Task: estimate the RPBE on r2SCAN geometries result for dissolved Rh in IrSi (Pnma) (rich limits set by the pure elements or spontaneous vacancies, ignoring other compounds) (remark: the same calculation in r2SCAN missed its lab check; this route is in doubt).
Answer: activation energy for Ir-vacancy-mediated diffusion at equilibrium under Ir-rich conditions, referenced to the most stable site 4.20 eV, equilibrium activation energy Q for diffusion via Si vacancies in the Ir-rich limit, measured from its lowest-energy site 4.06 eV, equilibrium activation energy Q for diffusion via Ir vacancies in the Si-rich limit, measured from its lowest-energy site 2.87 eV and activation energy for Si-vacancy-mediated diffusion at equilibrium under Si-rich conditions, referenced to the most stable site 8.04 eV